The reaction N-H* + MoCl5 → N-MoCl4* + HCl at a full inhibitor layer of butanoic acid (bound by nPrCOOH + NH2* → C4H7O2* + NH3; 4.3 per nm²), less one molecule per cell, on a-Si3N4 with 4.3 NH2/nm² and 4.3 NH/nm² (A = 1.16 nm², P = 10 Pa) was studied in transition-state theory on HSE06-D3(BJ)//r2SCAN+rVV10 (remark: not checked against measurements; from a constrained structure, not a true saddle; its edge-sharing tetrahedra may be unusually reactive; one patch of a glass that a learned potential made; the slab has a lower form; the true top may be higher; with estimated vibrations), where its Arrhenius parameter Ea for the rate constant from the adsorbed state at 400 °C equals 1.22 eV, its log10 of the rate constant from the adsorbed state in s⁻¹ at 400 °C equals 4.1 and its decadic logarithm of the reaction probability per incident molecule at 400 °C equals -7.9.
Within transition-state theory on optB88-vdW//r2SCAN+rVV10, the reaction Ru(tmm)(CO)3 → Ru(tmm)(CO)2* + CO (Ru(tmm)(CO)3 = tricarbonyl(trimethylenemethane)ruthenium) at a full inhibitor layer of (dimethylamino)trimethylsilane (bound by SiMe3(NMe2) + H* → SiC3H9* + C2H7N; 2.8 per nm²) on amorphous SiO2 with 4.1 OH/nm² (A = 1.45 nm², P = 10 Pa) (remark: not checked against measurements; from a constrained structure, not a true saddle; one patch of a glass that a learned potential made; the slab has a lower form; with estimated vibrations) is found to have an Arrhenius parameter Ea for the rate constant from the adsorbed state at 250 °C of 3.30 eV, a log10 of the rate constant from the adsorbed state in s⁻¹ at 250 °C of -19.9 and a decadic logarithm of the reaction probability per incident molecule at 250 °C of -31.6.